{"compound": "LaAcNi2O5", "space_group": "P4/mmm", "method": "r2SCAN+U+rVV10", "net magnetization [μB/atom]": 0.00}
{"compound": "CsAgSe", "space_group": "Pnma", "method": "r2SCAN+rVV10", "net magnetization [μB/atom]": 0.00}
{"compound": "FeMo2O6", "space_group": "P42/mnm", "method": "r2SCAN meta-GGA", "net magnetization [μB/atom]": 0.44}
{"compound": "Na2CuO2", "space_group": "Immm", "method": "r2SCAN meta-GGA", "remark": "the magnetic order is undecided", "net magnetization [μB/atom]": 0.20}
{"compound": "RbH2PO4 (rubidium dihydrogen orthophosphate)", "space_group": "P2_1/c", "method": "r2SCAN meta-GGA", "net magnetization [μB/atom]": 0.00}
{"compound": "PtGaAl", "space_group": "P4/mbm", "method": "r2SCAN meta-GGA", "net magnetization [μB/atom]": 0.00}
{"compound": "Zr2Ir3PtCu2", "space_group": "Cmmm", "method": "r2SCAN meta-GGA", "net magnetization [μB/atom]": 0.00}
{"compound": "Rb4VO3Br2", "space_group": "Cmcm", "method": "r2SCAN+U", "remark": "the magnetic order is undecided", "net magnetization [μB/atom]": 0.10}
{"compound": "K13Fe4O17", "space_group": "P-1", "method": "r2SCAN meta-GGA", "net magnetization [μB/atom]": 0.32}
{"compound": "EuZnBiSb", "space_group": "I4/mmm", "method": "r2SCAN meta-GGA", "net magnetization [μB/atom]": 0.00}
{"compound": "Fe(OH)2Cl", "space_group": "C2/m", "method": "r2SCAN+rVV10", "net magnetization [μB/atom]": 0.00}
{"compound": "NbW8Mo", "space_group": "R3m", "method": "r2SCAN meta-GGA", "net magnetization [μB/atom]": 0.00}
{"compound": "CsMnFeF6", "space_group": "Imma", "method": "r2SCAN meta-GGA", "net magnetization [μB/atom]": 0.00}
{"compound": "SnO2 (tin(IV) oxide)", "space_group": "P-3m1", "method": "r2SCAN+rVV10", "net magnetization [μB/atom]": 0.00}
{"compound": "NiMn2Cl6", "space_group": "P-31m", "method": "DFT (PBE)", "net magnetization [μB/atom]": 0.22}
{"compound": "Ag4Fe5O10", "space_group": "P-1", "method": "r2SCAN+U", "remark": "the magnetic order is undecided", "net magnetization [μB/atom]": 0.25}